* tetragonal PtS in P42/m, #84, Ta_Pt center (site 1 of 3), 1 in every 16 substituted: DFT-r2SCAN lattice constant a 6.466 Å, lattice constant c 6.632 Å, mean distance from the doped site to its 4 nearest neighbours 2.497 Å, change in volume per atom 0.721 %
* triclinic Mo2Hg2O7 in P-1, #2, W_Mo center (site 1 of 2), 1 in every 8 substituted: DFT-r2SCAN lattice constant a 7.084 Å, lattice constant b 7.180 Å, lattice constant c 8.194 Å, mean distance from the doped site to its 4 nearest neighbours 1.828 Å, change in volume per atom 0.030 %
* monoclinic Al2In6N5P3 in Cm, #8: DFT-r2SCAN lattice constant a 13.66 Å, lattice constant b 3.705 Å, lattice constant c 12.77 Å
* MnN2Cl2 in C2/m: r2SCAN+rVV10 (remark: not the ground state) lattice constant a 6.378 Å, lattice constant b 3.663 Å, lattice constant c 9.235 Å
* orthorhombic PbO2 in Pnma, #62: DFT-r2SCAN lattice constant a 8.101 Å, lattice constant b 3.521 Å, lattice constant c 5.643 Å
* orthorhombic ZrHf2N in Cmmm, #65: DFT-r2SCAN lattice constant a 4.860 Å, lattice constant b 9.081 Å, lattice constant c 3.200 Å, density 10.87 g/cm³, mean distance to the nearest neighbour 2.236 Å, shortest distance between two atoms 2.171 Å
* triclinic Al3Pd7 in P-1, #2, In_Al center (10-fold site), 1 in every 9 substituted: DFT-r2SCAN lattice constant a 4.081 Å, lattice constant b 5.439 Å, lattice constant c 7.125 Å, mean distance from the doped site to its 10 nearest neighbours 2.727 Å, change in volume per atom 1.647 %
* monoclinic Sc5O2 in C2/c, #15: DFT-r2SCAN lattice constant a 14.26 Å, lattice constant b 5.536 Å, lattice constant c 6.127 Å, β of the conventional cell 104.5 °